| Compound | System | Functional | Remark | Core-level Co 2p3/2 binding energy (from the Fermi level, calibrated to one measured line) [eV] |
|---|---|---|---|---|
| Si-terminated bare CoSi$_{2}$(111) surface (outermost trilayer Si-Co-Si) | surface Co atom (bonded to 7 Si, and to Cl of the adsorbate; 0.5 Å below the adsorbate-free surface's top heavy atom) beside reacted InCl3 (split into Cl2In (on Co and Si) and Cl (on Co and Si)), adsorbate coverage of 0.91 per nm² | PBEsol ΔSCF on r2SCAN+rVV10 geometries | its lab check passed, but had no case like this; its calibration, in a metal, may not carry over; other products may be lower | 778.36 |
| clean Co(0001) surface | surface Co atom (bonded to 9 Co, and to O of the adsorbate; 0.2 Å above the adsorbate-free surface's top heavy atom) beside intact adsorbed MeOH, adsorbate coverage of 1.19 per nm² | RPBE ΔSCF on r2SCAN+rVV10 geometries | its calibration, in a metal, may not carry over; about the mean of a spin-split line | 778.15 |